When a Be_Al center in glassy Al40O60 (at.%) is calculated with HSE06 hybrid DFT (remark: this method failed its lab check; a learned potential made the glass; the carrier often lies away from the defect), the standard deviation of the thermodynamic transition level ε(0/-1) with respect to the VBM, over sites is 0.16 eV.
When a Ge_Si center in glassy Si40N40O20 (at.%) is calculated with HSE06 hybrid DFT (remark: this method failed its lab check in oxides; a learned potential made the glass), the standard deviation of the thermodynamic transition level ε(0/-1) with respect to the VBM, over sites is 0.65 eV, the standard deviation of the thermodynamic transition level ε(-1/-2) with respect to the VBM, over sites is 0.58 eV and the standard deviation of the thermodynamic transition level ε(0/-2) with respect to the VBM, over sites is 0.34 eV.
When an Au_Zr center in glassy Zr33.33O66.67 (at.%) is calculated with HSE06 hybrid DFT (remark: this method failed its lab check; a learned potential made the glass), the standard deviation of the thermodynamic transition level ε(0/-1) with respect to the VBM, over sites is 0.30 eV, the standard deviation of the thermodynamic transition level ε(-1/-2) with respect to the VBM, over sites is 0.20 eV, the standard deviation of the thermodynamic transition level ε(-2/-3) with respect to the VBM, over sites is 0.43 eV and the standard deviation of the thermodynamic transition level ε(-1/-3) with respect to the VBM, over sites is 0.31 eV.
We ran HSE06 hybrid DFT on Ge on Si's site in amorphous Si3N4 (remark: this method failed its lab check in oxides; a learned potential made the glass; the carrier often lies away from the defect) and found that its standard deviation of the thermodynamic transition level ε(+1/0) with respect to the VBM, over sites is 0.13 eV, its standard deviation of the thermodynamic transition level ε(0/-1) with respect to the VBM, over sites is 0.26 eV, its standard deviation of the thermodynamic transition level ε(-1/-2) with respect to the VBM, over sites is 0.47 eV and its standard deviation of the thermodynamic transition level ε(0/-2) with respect to the VBM, over sites is 0.31 eV.